[HSE06 ΔSCF on r²SCAN geometries] bixbyite scandium oxide, (Zr_Sc–Zr_Sc) defect complex, charge -2, on the Sc site with 6 O at 2.08 to 2.16 Å, atom: Zr with 6 O at 2.04 to 2.46 Å, part of the defect (remark: such values missed their lab check, which had only other elements; less sure, as charge may have moved towards the hole): core-level Zr 3d binding-energy shift (relative to Zr on Sc's site at charge +1) = -3.43 eV